According to r2SCAN meta-GGA, LiBO2 (P41212) has a position of the strongest infrared absorption line in the range 770 to 1250 cm⁻¹ of 859 cm⁻¹, a relative contribution of the most intense infrared peak in the range 770–1250 cm⁻¹ to the total intensity of the whole spectrum of 31 %, an IR intensity of the strongest mode between 770 and 1250 cm⁻¹ of 1090 km/mol per formula unit and a total IR intensity per unit volume between 770 and 1250 cm⁻¹ of 75.31 km/mol per Å³.

According to r2SCAN meta-GGA, Al6B19O30N5 (R3m, no. 160) (remark: with a line 93% as strong at 842 cm⁻¹) has a position of the strongest infrared absorption line in the range 770 to 1250 cm⁻¹ of 932 cm⁻¹.

According to r²SCAN+rVV10, P2TeO7 (P-1, no. 2) (window: 770 1250) has a position of the strongest infrared absorption line in the range 770 to 1250 cm⁻¹ of 954 cm⁻¹, an IR intensity of the strongest mode between 770 and 1250 cm⁻¹ of 2407 km/mol per formula unit, a total IR intensity per unit volume between 770 and 1250 cm⁻¹ of 63.66 km/mol per Å³, a relative contribution of the most intense infrared peak in the range 770–1250 cm⁻¹ to the total intensity of the whole spectrum of 22 % and an ω_max(Γ) without LO-TO splitting of 1219 cm⁻¹.

At the r2SCAN meta-GGA level, CaGe(BO3)2 (R-3, no. 148) shows a position of the strongest infrared absorption line in the range 770 to 1250 cm⁻¹ of 1247 cm⁻¹, an IR intensity of the strongest mode between 770 and 1250 cm⁻¹ of 5188 km/mol per formula unit and a total IR intensity per unit volume between 770 and 1250 cm⁻¹ of 52.06 km/mol per Å³.

According to r2SCAN meta-GGA, LuSiB3O8 (Pna21) has a position of the strongest infrared absorption line in the range 770 to 1250 cm⁻¹ of 843 cm⁻¹, a relative contribution of the most intense infrared peak in the range 770–1250 cm⁻¹ to the total intensity of the whole spectrum of 9 %, an IR intensity of the strongest mode between 770 and 1250 cm⁻¹ of 1095 km/mol per formula unit and a total IR intensity per unit volume between 770 and 1250 cm⁻¹ of 79.93 km/mol per Å³.

At the r2SCAN meta-GGA level, TiSi17N24 (Pm, no. 6) shows a position of the strongest infrared absorption line in the range 770 to 1250 cm⁻¹ of 887 cm⁻¹, a relative contribution of the most intense infrared peak in the range 770–1250 cm⁻¹ to the total intensity of the whole spectrum of 16 %, an IR intensity of the strongest mode between 770 and 1250 cm⁻¹ of 9300 km/mol per formula unit and a total IR intensity per unit volume between 770 and 1250 cm⁻¹ of 112.44 km/mol per Å³.

At the r2SCAN meta-GGA level, berlinite (AlPO4) (P3121) shows a position of the strongest infrared absorption line in the range 770 to 1250 cm⁻¹ of 1101 cm⁻¹, a relative contribution of the most intense infrared peak in the range 770–1250 cm⁻¹ to the total intensity of the whole spectrum of 35 %, an IR intensity of the strongest mode between 770 and 1250 cm⁻¹ of 1565 km/mol per formula unit and a total IR intensity per unit volume between 770 and 1250 cm⁻¹ of 40.01 km/mol per Å³.